* MnP-type CrP: r2SCAN meta-GGA bulk modulus 206 GPa
* WV3O8 (Pmmm): PET-OMat-S (machine-learned potential) (remark: doubtful: it relaxed to a cell whose proportions differ from the given one's by over 8%) volume 11 Å³ per atom
* rhombohedral Sb (R-3m): PBE+SOC (remark: doubtful) density of states within about 0.2 eV of the Fermi level 0.084 states/eV per atom
* Ba3PbTa2O9 (P-3m1): r2SCAN meta-GGA mean electron mass 1.48 electron masses